First-principles data

Task: estimate the r2SCAN+rVV10 result for CsBeI3 [Immm].
Answer: formation energy from the elements -1.15 eV atom⁻¹